Computed values

Hf2Pd3In (Cmmm) by r²SCAN -> ratio of absorption cross-section to particle volume for a small sphere suspended in water at wavelengths of 400 to 700 nm 21 μm²/μm³, ratio of absorption cross-section to particle volume for a small sphere suspended in water at wavelengths of 700 to 1350 nm 6.0 μm²/μm³
Zr4Mo3 (P6/mmm) by r²SCAN -> ratio of absorption cross-section to particle volume for a small sphere suspended in water at wavelengths of 400 to 700 nm 10 μm²/μm³, ratio of absorption cross-section to particle volume for a small sphere suspended in water at wavelengths of 700 to 1350 nm 2.8 μm²/μm³
La4YGa5 (P4/mmm) by r²SCAN -> ratio of absorption cross-section to particle volume for a small sphere suspended in water at wavelengths of 400 to 700 nm 15 μm²/μm³, ratio of absorption cross-section to particle volume for a small sphere suspended in water at wavelengths of 700 to 1350 nm 3.5 μm²/μm³
CrFe2Ir (I-4m2) by r²SCAN -> ratio of absorption cross-section to particle volume for a small sphere suspended in water at wavelengths of 400 to 700 nm 8.8 μm²/μm³, ratio of absorption cross-section to particle volume for a small sphere suspended in water at wavelengths of 700 to 1350 nm 3.2 μm²/μm³
Sn3Bi2 (Immm) by r²SCAN+rVV10 -> ratio of absorption cross-section to particle volume for a small sphere suspended in water at wavelengths of 400 to 700 nm 6.2 μm²/μm³, ratio of absorption cross-section to particle volume for a small sphere suspended in water at wavelengths of 700 to 1350 nm 1.9 μm²/μm³
SmPdSn (Pnma) by r²SCAN -> ratio of absorption cross-section to particle volume for a small sphere suspended in water at wavelengths of 400 to 700 nm 17 μm²/μm³, ratio of absorption cross-section to particle volume for a small sphere suspended in water at wavelengths of 700 to 1350 nm 7.5 μm²/μm³
Mg4IrPt2 (R-3m) by r²SCAN -> ratio of absorption cross-section to particle volume for a small sphere suspended in water at wavelengths of 400 to 700 nm 22 μm²/μm³, ratio of absorption cross-section to particle volume for a small sphere suspended in water at wavelengths of 700 to 1350 nm 4.3 μm²/μm³
TaCo2B2 (I4/mmm) by r²SCAN -> ratio of absorption cross-section to particle volume for a small sphere suspended in water at wavelengths of 400 to 700 nm 16 μm²/μm³, ratio of absorption cross-section to particle volume for a small sphere suspended in water at wavelengths of 700 to 1350 nm 4.4 μm²/μm³